Within rigid-ion Morse (force field), GeSi2O6 in C2, monoclinic (-1% uniaxial strain along [100]) is found to have a ΔE vs. the undeformed cell of 0.250 meV atom⁻¹ and a uniaxial stress σ (positive in tension) of -0.565 GPa.
SnSi2 in I-4m2, tetragonal (-0.8% biaxial strain in the (110) plane) was studied in PET-MAD-S 1.6 (machine-learned potential), where its ΔE vs. the undeformed cell equals 1.050 meV atom⁻¹ and its mean in-plane stress (negative in compression) equals -0.855 GPa.